{"compound": "amorphous ternary oxide containing indium and gallium in a mole ratio of 2 to 1", "system": "Ga atom (with a share of the trapped electrons; neighbours O at 1.86, 1.87 and 1.99 Å; nearest metal In at 2.64 Å; 4.09 Å from the defect) at interstitial H (charge -1; as a hydroxyl; nearest metals In at 2.5 Å, Ga at 2.6 Å, In at 2.6 Å, In at 2.7 Å and In at 3.3 Å)", "method": "DFT-r2SCAN", "remark": "not checked against measurements; a learned potential made the glass; metals trap two of the electrons, and in HSE06 such forms are almost never as stable as charge +1; without the cell's charged background, about 0.2 eV higher per unit of positive charge; with the core hole its sign may differ", "initial-state Ga 1s binding-energy shift (relative to its element's mean in the defect-free film) [eV]": -0.31, "initial-state Ga 1s binding-energy shift (relative to the same atom without the defect) [eV]": -0.13}